Simulation summary

1. a free-standing (001) film of 6 cation layers cut from non-polar orthorhombic (Pbcn) ZrO2, indexed on a 5.0 × 5.6 × 5.2 Å cell, with 1 H2O taken up on each face per 28 Å² cell: HSE06 on r²SCAN+rVV10 geometries (remark: not checked against measurements; the Pbcn crystal isn't quite a minimum; it may have no barrier to the lower form; sensitive to the arrangement of H; only metastable; the k-mesh can miss a band edge) ionisation energy (mean of both faces) 7.30 eV, mean of the top- and bottom-surface EAs 1.81 eV, theoretical band-gap energy (counting any surface states) 5.49 eV
2. a free-standing (110) film of 16 cation layers cut from polar orthorhombic (Pca21) HfO2, polar axis c, bare: r²SCAN+rVV10 (remark: the same calculation in HSE06 missed its lab check; the k-mesh can miss a band edge) bulk-referenced ionization potential (average of the two surfaces) 6.24 eV
3. isolated slab with 5 metal-atom layers built from bulk ferroelectric Pca21 Hf₀.₅Zr₀.₅O₂ in the (111) orientation, polar axis c, Hf and Zr in alternate planes, with 2 × (O replaced by 2 F) on each face per 45 Å² cell: one-shot HSE06 on r²SCAN+rVV10 orbitals and geometries (remark: not checked against measurements; the k-mesh can miss a band edge) surface ionization energy at the positive end of the polarization 6.75 eV, ionisation energy I of the surface with negative bound charge 9.91 eV, χ (P⁺ surface) 2.41 eV, χ (P⁻ surface) 5.57 eV, theoretical band-gap energy (counting any surface states) 4.35 eV